According to GGA-PBEsol, O located at the Σ5 (001) twist grain boundary of fcc Al (one solute atom per 0.80 nm²) (remark: the same calculation in r2SCAN missed its lab check) has a segregation energy from an interstitial site in bulk Al (negative if bound) (most stable site) of -0.15 eV.